First-principles data

The band of the Si-O stretch of OH bonded to Si (mixed with the bend of OH bonded to Si; motion of the slab's own bonds; 5 modes per cell) at the reacting site before the step O-H* + SiH3(NiPr2) → O-SiH3* + HNiPr2 on hydroxylated (101) face of α-cristobalite SiO2 with 4.9 OH nm⁻² present as single silanols (cell area 1.6 nm²) was studied in rev-vdW-DF2 (remark: not checked against measurements), where its infrared intensity (per cell, field normal to the surface) equals 320 km/mol.